According to DFT (r2SCAN), the (110) surface of face-centered cubic platinum has a work function φ of 5.47 eV. Experimentally, it has a work function of 5.5 eV (single crystal, (110) face).

At the r2SCAN+rVV10 level, the (001) surface of Y5Bi4Te (I4/m) shows a work function φ of 3.56 eV.

According to DFT (r2SCAN), the (112) surface of Sr2Pt2Cu (Immm) has a work function φ of 2.84 eV.

According to DFT (r2SCAN), the (131) surface of Tm2CdPb3 (Cmmm) has a work function φ of 3.84 eV.

At the DFT (r2SCAN) level, the (11-26) surface of Cr3N2 (R-3c) shows a work function φ of 4.00 eV.

At the DFT (r2SCAN) level, the (111) surface of NdNiGe2 (Cmcm) (nonmagnetic calculation) shows a work function φ of 4.03 eV.

According to DFT (r2SCAN), the (0001) surface of Ba7Al13 (P-3m1) has a work function φ of 2.21 eV.

According to DFT (r2SCAN), the (112) surface of Ba2AgGa7 (P-4m2) has a work function φ of 3.45 eV.

According to DFT (r2SCAN), the (111) surface of SrAu3Ga4 (P4/mmm) has a work function φ of 4.00 eV.

At the DFT (r2SCAN) level, the (001) surface of Pd2Ge (I4/mmm) shows a work function φ of 4.75 eV.

According to DFT (r2SCAN), the (11-20) surface of HfFe6Ge6-type GdMn6Ge6 has a work function φ of 3.99 eV.

At the DFT (r2SCAN) level, the (010) surface of NbMo4 (C2/m) shows a work function φ of 4.48 eV.